DFT results

Compound	Space group	System	Method	Remark	Result
MoNb	P4/nmm	(100) face, 6.8 Å thick layer	HSE06 hybrid DFT	-	near-Fermi-level density of states (DOS, window half-width ≈ 0.2 eV) 0.819 states/eV per atom
Ga5As2Sb3	I-4m2	(100) face, 6.3 Å thick layer	r2SCAN+rVV10	doubtful: the gap is so narrow that the bands may be crossed or inverted	calculated lowest direct band-gap energy E_dir 0.391 eV
Ru2EuAs2	-	(101) slab, thickness ~8 Å, Si replacing the outermost As atoms	HSE06 hybrid DFT	-	calculated band-gap energy 0.00 eV
HfFe2F8	I-42m	(110) face, 7.0 Å thick layer	PBEsol+U	-	electron affinity 3.87 eV